{"compound": "rutile vanadium dioxide", "space_group": "P4_2/mnm, #136", "system": "(101) surface, d_slab = 11.9 Å", "method": "HSE06", "mean density of states in a window of roughly ±0.2 eV centred on EF [states/eV per atom]": 0.098, "spin polarization P close to the Fermi level [%]": 100, "maximum spin magnetic moment on a single atom [μB]": 1.206}
{"compound": "Bi1 Cu4 Sb3 Sr4", "space_group": "Imm2, #44", "method": "PBEsol", "ΔEf [eV atom⁻¹]": -0.66}